Q: What does r²SCAN give for the (101) surface of Mg4AgGa5 in P4/mmm (8.9 Å film)?
A: The density of states within about 0.2 eV of the Fermi energy is 0.411 states/eV per atom.

Task: estimate the r²SCAN result for a (110)-oriented surface of chromium titanium telluride (CrTi₂Te₄) in C2/m (3.6 Å thick film).
Answer: ionization potential (IP) 5.01 eV

Task: estimate the r²SCAN result for a neutral Ni-on-Pd antisite defect (Ni_Pd) in intermetallic Co₂PdNi in P6̄m2 (simulation box of 36 atoms).
Answer: density of states within about 0.4 eV of the Fermi energy 1.001 states/eV per atom, spin polarisation of the electronic states near the Fermi level -71.15 %, net spin magnetic moment per cell 45.28 μ_B and maximum site-projected spin moment 2.071 μ_B

Q: What does HSE give for the (110) surface of Bi2Ti2O7 in C2/m (16.7 Å film)?
A: The conduction band minimum below the vacuum level is 3.15 eV.